Compound, Case, Theory, Result
gaseous Si(OH)(OMe)2⁻, "singlet, anion of: hydroxodimethoxosilicon", ωB97X-D3(BJ), Hirshfeld atomic charge of Si -0.02 e; net Hirshfeld charge of the hydroxide ligand -0.28 e; Hirshfeld charge summed over the atoms of a single methoxo ligand -0.35 e
gaseous Si(GeH3)Cl3⁻, "doublet, anion of: trichloro(germyl)silane", ωB97X-D3(BJ), Hirshfeld atomic charge of Si 0.07 e; Hirshfeld charge on the germyl ligand -0.19 e; lowest Cl Hirshfeld atomic charge -0.33 e; highest q_Hirshfeld among the Cl atoms -0.22 e; Hirshfeld spin density on Si 0.54; Hirshfeld spin population on the germyl ligand 0.06
gaseous SiHMe2⁺, "singlet, cation of: hydridodimethylsilicon", ωB97X-D3(BJ), Hirshfeld atomic charge of Si 0.75 e; Hirshfeld charge q of the H atom bonded only to the central Si 0.00 e; net Hirshfeld charge of each methyl (CH3) ligand 0.12 e
gaseous SiCl3(OiPr), name: trichloro(isopropoxy)silane, ωB97X-D3(BJ), Hirshfeld atomic charge of Si 0.40 e; lowest Cl Hirshfeld atomic charge -0.11 e; highest q_Hirshfeld among the Cl atoms -0.09 e; Hirshfeld partial charge of the isopropoxo ligand -0.09 e